First-principles data

According to PBEsol, the neutral N vacancy (site 2 of 4) in AlW2NbN4 (space group Pm) (relative to the pure elements, supercell of 32 atoms) has a formation energy of 1.29 eV.
At the PET-OMat-S (machine-learned potential) level, a neutral Sn-on-Au antisite (site 2 of 3) in Sn8Cu3Au5 (space group P-3m1) (relative to the pure elements, supercell of 48 atoms) shows a formation energy of 1.14 eV.
At the HSE06 level, the neutral As vacancy (next to 2 B) in In2B2PAs3 (space group Cm) (relative to the pure elements, supercell of 32 atoms) (remark: doubtful: it includes the strain energy of another functional's geometry) shows a formation energy of 0.99 eV.
At the PBEsol level, the neutral P vacancy in B4PAs2Sb (space group Pmm2) (relative to the pure elements, supercell of 32 atoms) shows a formation energy of 5.73 eV.